Computed values

Formula & Space group & System & Method & Remark & Result \\
\hline
tetragonal TaAs & I4$_1$md, No. 109 & substrate-free layer, 0.59 nm thick, parallel to the (001) plane, 4-atomic-layer slab, asymmetric termination, ordered H adsorption on the Ta-terminated top side at a coverage of 8.4 × 10¹⁴ atoms/cm² & r2SCAN meta-GGA & this method missed its lab check on elements' work functions; magnetic here, unlike the bulk, perhaps spuriously & average work function of the top and bottom surfaces 5.23 eV \\
clean Pd(100) surface after uptake of 3.3 Cl atoms/nm² & - & 1.21 nm² surface cell & RPBE//r2SCAN+rVV10 & its electronic state is in doubt; r2SCAN+rVV10 missed its lab check on level shifts; r2SCAN+rVV10's magnetism here may be an artefact & electronic work function 5.04 eV; work function change upon surface modification 0.13 eV \\
initially bare W(110), after adsorbing 1.2 S per nm² & - & 0.85 nm² cell & rev-vdW-DF2//r2SCAN+rVV10 & r2SCAN+rVV10 missed its lab check on level shifts & electronic work function 4.99 eV; work function change upon surface modification -0.01 eV \\
initially bare Ag(111), after adsorbing 1.2 F per nm² & - & 0.86 nm² cell & r2SCAN+rVV10 & this method missed its lab check on level shifts & electronic work function 4.85 eV; work function change upon surface modification 0.34 eV \\
single Cd atom on free-standing graphene with a double vacancy in its 555-777 reconstruction & - & adsorbed state, 70-atom supercell of the sheet & r2SCAN+rVV10 & - & work function on the adatom side of the sheet 4.85 eV \\
Ru2Al3 & I4/mmm & free-standing 2.14 nm thick (001) film, 15 atomic layers, both faces Al-terminated and cut 1.26 Å above the next Ru layer & r2SCAN meta-GGA & this method missed its lab check on elements' work functions & workfunction ϕ 3.29 eV \\
tetragonal Al$_3$Ti & I4/mmm, No. 139 & free-standing wire, 1.58 nm across and running along [100],, D0₂₂ structure, 48 atoms per repeat, Al$_{36}$Ti$_{12}$ & r2SCAN meta-GGA & this method missed its lab check on elements' work functions; magnetic here, unlike the bulk, perhaps spuriously & workfunction ϕ 4.07 eV \\
cubic PtAl & P2$_1$3, No. 198 & substrate-free layer, 1.22 nm thick, parallel to the (100) plane, film of 10 atomic layers, two mixed Al/Pt surfaces cut 0.92 Å above the underlying Al/Pt layer, top surface covered with an ordered fluorine adlayer of 4.2 atoms nm⁻² & RPBE on rescaled r2SCAN geometries & this method missed its lab check on elements' work functions & average work function of the top and bottom surfaces 5.43 eV \\